First-principles data

Q: What does DFT (r2SCAN) give for an O vacancy near the interface of Al2O3 on cation-terminated In0.5Ga0.5As(001) (5.8 Å into the amorphous Al2O3 from interface 2, the lower cation-terminated (001) face of In0.5Ga0.5As against Al2O3, at a site bonded to 3 Al) (remark: one site in one model; a metastable level in HSE06; a nearby site is lower; a lower state of another sort isn't counted; not converged with the cell's size; a lower structure may be missing; the same calculation in HSE06 missed its lab check)?
A: The (+2/+1) charge transition level above the VBM of In0.5Ga0.5As is 0.11 eV.